{"compound": "Ti2VIr3", "space_group": "P4/mmm", "system": "(101) surface, 11.0 Å film", "method": "GGA-PBEsol", "theoretical Eg [eV]": 0.00}
{"compound": "MnFe3Ni", "space_group": "R3m", "method": "GGA-PBEsol", "remark": "doubtful", "unit-cell edge length a [angstrom]": 2.424, "length of lattice vector c [angstrom]": 30.01, "crystal density [g cm⁻³]": 9.171, "average nearest-neighbor distance [angstrom]": 2.399, "smallest interatomic separation [angstrom]": 2.379}
{"compound": "Hf₃S₃Se₇Sn₂", "space_group": "#156", "system": "As substituting for S (site 2 of 3), 1 in 9", "method": "r2SCAN+D3(BJ)", "substitution energy [eV]": 2.88}
{"compound": "Pd5Zn2Al", "space_group": "I4/mmm", "system": "(100) surface, 6.0 Å film", "method": "GGA-PBEsol", "remark": "doubtful", "electronic DOS in a window of about ±0.2 eV centered on the Fermi energy [states/eV per atom]": 0.447}